Formula; Symmetry; Case; Theory; Remark; Surface energy [J/m^2]
Ga3Co2Ti3; P-62m; (10-10) facet, 5.7 Å thick film; HSE; doubtful: it includes the strain energy of another functional's geometry; 2.46
Ni2PtCo3; I4_1/amd; (001) facet, 21.0 Å thick film; GGA-PBEsol; -; 2.88
Ba2CuO4; I4/mmm; (001) surface, 12.8 Å film; rev-vdW-DF2; doubtful: it includes the strain energy of another functional's geometry; 0.49
LaScPd2Ga2; P-3m1; (10-10) surface, 11.5 Å film; PET-MAD-S 1.6 (machine-learned potential); -; 1.51
AlGa4In; C2/m; (100) facet, 10.2 Å thick film; DFT-LDA; doubtful: it includes the strain energy of another functional's geometry; 0.72
NbCa2N3; C2/c; (001) facet, 10.5 Å thick film; r²SCAN; -; 1.46
Sc3Rh2; P-3m1; (0001) surface, 5.5 Å film; DFT-LDA; doubtful: it includes the strain energy of another functional's geometry; 1.08
Ti3Hf3Ge2Si; P-62m; (10-10) facet, 6.0 Å thick film; optB86b-vdW; doubtful: it includes the strain energy of another functional's geometry; 2.48